With r2SCAN+SOC, we obtain for U4CoPt3Sn2 (#38) (remark: doubtful: it includes the strain energy of another functional's geometry) an enthalpy of mixing ΔH_mix from the P4/mbm end members U2Co2Sn and U2Pt2Sn of 11.66 meV atom⁻¹.